First-principles data

Crystal & Method & Remark & Work of separation W_sep [J m-2] \\
\hline
Al(100)/TiO2(101) [I4_1/amd] & r2SCAN+rVV10 & this method failed a lab check: work of separation & 1.01 \\